formula & space group & system & theory & remark & result \\
\hline
Ti$_2$GaC & R3m, rhombohedral & (11$\bar{2}$0) face, t$_{film}$ = 4.6 Å & optB88-vdW & - & density of states within about 0.2 eV of the Fermi energy 0.868 states/eV per atom \\
O3-sodium titanium disulfide & R$\bar{3}$m, rhombohedral & (11$\bar{2}$0) face, t$_{film}$ = 3.5 Å & PBEsol & - & density of states within about 0.2 eV of the Fermi energy 1.197 states/eV per atom \\
RuPt$_4$Pd$_3$ & I4/mmm, tetragonal & - & r2SCAN & - & density of states within about 0.2 eV of the Fermi energy 1.477 states/eV per atom \\
Ti$_2$MoGe$_2$Si$_4$ & C222, orthorhombic & - & r2SCAN & - & density of states within about 0.2 eV of the Fermi energy 0.283 states/eV per atom \\
MgCu$_5$ & C2/m, monoclinic & (100) face, t$_{film}$ = 15.5 Å & PBEsol & - & density of states within about 0.2 eV of the Fermi energy 0.301 states/eV per atom \\
Nb$_5$Ga$_3$ & I4/mcm, tetragonal & (101) face, t$_{film}$ = 11.3 Å & r2SCAN & - & density of states within about 0.2 eV of the Fermi energy 0.808 states/eV per atom \\
V$_7$Ru & I4/mmm, tetragonal & (100) face, t$_{film}$ = 10.5 Å & vdW-DF2 & - & density of states within about 0.2 eV of the Fermi energy 1.138 states/eV per atom \\
Ti$_2$TaZn$_6$ & P6/mmm, hexagonal & (10$\bar{1}$0) face, t$_{film}$ = 6.3 Å & r²SCAN+SOC & - & density of states within about 0.2 eV of the Fermi energy 1.049 states/eV per atom \\
ScZr$_2$Fe & Pnma, orthorhombic & (110) face, t$_{film}$ = 7.7 Å & PBEsol & - & density of states within about 0.2 eV of the Fermi energy 1.142 states/eV per atom \\
PtNi$_5$Al$_6$ & Cmmm, orthorhombic & (010) face, t$_{film}$ = 6.2 Å & r2SCAN & - & density of states within about 0.2 eV of the Fermi energy 0.422 states/eV per atom \\
Pd$_2$Ga$_2$Al & P$\bar{3}$m1, trigonal & (10$\bar{1}$0) face, t$_{film}$ = 11.0 Å & rev-vdW-DF2 & - & density of states within about 0.2 eV of the Fermi energy 0.394 states/eV per atom \\
ZrAuCu & I4mm, tetragonal & - & LDA & - & density of states within about 0.2 eV of the Fermi energy 0.552 states/eV per atom; ⟨v$_F$⟩ 2.311 10⁵ m/s \\
Y3Ni2CuAl3 & P-62m & (10-10) surface, 18.1 Å film & HSE06 & - & density of states within about 0.2 eV of the Fermi energy 0.564 states/eV per atom \\
Co$_4$AgAl$_5$ & P4/mmm, tetragonal & (110) face, t$_{film}$ = 6.0 Å & PBEsol & - & density of states within about 0.2 eV of the Fermi energy 0.808 states/eV per atom \\
PdAuSn$_6$Sb$_2$ & - & (100) thin film, ~12 Å thick, indexed on the ordered crystal's axes & HSE06 & - & density of states within about 0.2 eV of the Fermi energy 0.344 states/eV per atom \\
Th$_2$Al$_2$C$_3$ & Pnnm, orthorhombic & (010) face, t$_{film}$ = 17.3 Å & PBEsol & - & density of states within about 0.2 eV of the Fermi energy 0.246 states/eV per atom \\
Co$_6$Pd & I4/mmm, tetragonal & - & PBEsol & - & density of states within about 0.2 eV of the Fermi energy 1.087 states/eV per atom; DOS spin polarization near E$_F$ -72.01 %; Hill shear modulus 105.0 GPa; E$_{VRH}$ 273.8 GPa; elastic stiffness c11 406.7 GPa; elastic stiffness c12 91.38 GPa \\
BaAu$_2$Al$_3$ & C2/m, monoclinic & (110) face, t$_{film}$ = 12.5 Å & r2SCAN & - & density of states within about 0.2 eV of the Fermi energy 0.448 states/eV per atom \\
Ti$_8$In & I4/mmm, tetragonal & (001) face, t$_{film}$ = 5.9 Å & HSE06 & - & density of states within about 0.2 eV of the Fermi energy 0.547 states/eV per atom \\
uranium dibismuthide (UBi$_2$) & P4/nmm, tetragonal & (101) face, t$_{film}$ = 7.9 Å & rVV10 & not the ground state; doubtful & density of states within about 0.2 eV of the Fermi energy 1.403 states/eV per atom; DOS spin polarization near E$_F$ 0.66 %; largest atomic spin magnetic moment 2.380 μ_B \\
Fe2RhAu & I4/mmm & (100) surface, 5.7 Å film & r2SCAN & - & density of states within about 0.2 eV of the Fermi energy 0.784 states/eV per atom; DOS spin polarization near E$_F$ -64.06 %; largest atomic spin magnetic moment 3.319 μ_B \\
VPd$_2$Zn & P4/mmm, tetragonal & - & PBEsol & - & density of states within about 0.2 eV of the Fermi energy 0.614 states/eV per atom; ⟨v$_F$⟩ 4.008 10⁵ m/s; Hill shear modulus 86.74 GPa; E$_{VRH}$ 226.2 GPa; elastic stiffness c11 350.1 GPa; elastic stiffness c12 80.88 GPa \\
NiAg$_2$Cu$_4$ & R3m, rhombohedral & (11$\bar{2}$0) face, t$_{film}$ = 4.0 Å & r²SCAN+rVV10 & doubtful & density of states within about 0.2 eV of the Fermi energy 0.365 states/eV per atom; DOS spin polarization near E$_F$ -31.03 % \\
Sc$_3$Ru$_2$PdIn$_3$ & P$\bar{6}$2m, hexagonal & (10$\bar{1}$0) face, t$_{film}$ = 13.2 Å & HSE06 & - & density of states within about 0.2 eV of the Fermi energy 0.588 states/eV per atom \\